[r2SCAN+U] CsNaNpBr6 (space group P-31c): Np local moment = 2.99 Bohr magnetons
[r2SCAN+U] Cs3K2NpF9 (space group P-3m1): Np local moment = 2.57 Bohr magnetons
[DFT-r2SCAN] SnZrLa (space group P4/nmm): La local moment = -0.19 Bohr magnetons, Zr local moment = 0.60 Bohr magnetons
[r2SCAN+U+rVV10] Fe2MgKCl8 (space group C2/m): Fe local moment = 3.72 Bohr magnetons
[DFT-r2SCAN] CuBaF6 (space group R-3m): Cu local moment = 0.65 Bohr magnetons, F local moment = 0.05 Bohr magnetons
[r2SCAN+U+rVV10] CrCo2RbCl8 (space group R-3): Co local moment = 2.55 Bohr magnetons, Cr local moment = -2.72 Bohr magnetons
[DFT-r2SCAN] ScY5 (space group Cm): Sc local moment = 0.57 Bohr magnetons
[DFT-r2SCAN] Ti2NbCo9 (space group R-3m): Ti local moment = -0.80 Bohr magnetons, Nb local moment = -0.41 Bohr magnetons